Computed values

With DD-PBE0 on HSE06 geometries, we obtain for vanadium at the aluminum position in alpha-Al₂O₃ (charge +1, spin 1/2, about C1 symmetry, nucleus: Al with 6 O at 1.83 to 2.00 Å, 2.83 Å from the atom with the most spin) a net spin within the atom's Voronoi cell of 0.002 electrons.